{"compound": "titanium disilicide", "space_group": "No. 63", "system": "C interstitial, in equilibrium with CH₄ and H₂ at 1 bar each, compound phases excluded", "method": "PBEsol on rescaled r2SCAN geometries", "remark": "not checked against measurements", "log10 of the equilibrium concentration of dissolved C in atoms per host atom at 100 °C": -40.9, "log10 of the equilibrium concentration of dissolved C in atoms per host atom at 400 °C": -20.6, "log10 of the equilibrium concentration of dissolved C in atoms per host atom at 800 °C": -10.9}
{"compound": "α-aluminum oxide", "space_group": "No. 167", "system": "S dopant on an O site, q = +4, off-site relaxation to a geometry resembling S_i + neighboring vacancy", "method": "DFT-PBEsol", "shortest S–O distance among the neighbors of S and of its initial site [Å]": 1.62, "S–O stretching force constant for the nearest O among the neighbors of S and of its initial site [eV/Å²]": 20.6, "distance r(S–O) to the 2nd nearest of the O atoms adjacent to S or to its site before relaxation [Å]": 1.63, "longitudinal force constant between S and the 2nd nearest of the O atoms neighboring it or its starting site [eV/Å²]": 19.1, "shortest S–Al distance among the neighbors of S and of its initial site [Å]": 2.19, "S–Al stretching force constant for the nearest Al among the neighbors of S and of its initial site [eV/Å²]": 12.2}